Calculated properties

gas-phase reaction As(NEt2)3 → AsH(NEt2)2 + EtN=CHMe by r²SCAN-D4//PBE0-D3(BJ) (remark: not checked against measurements) => reaction enthalpy at 298 K 74.6 kJ/mol
Ru(0001) surface with a monolayer of hydrogen adsorbed at fcc hollow sites, O atom (in OH; bonded to H, and to 3 Ru of the surface) of reacted atomic O (turned into OH (with H from the slab, on Ru)), surface coverage 0.99 nm⁻² by r²SCAN on r²SCAN+rVV10 geometries (remark: other products may be lower) => Bader charge of O (ground state) -1.16 e, Bader charge of O (with the core hole, counting its charge) -0.82 e, adsorbate's gain of Bader electrons with the core hole (which overstates the charge transfer) 0.53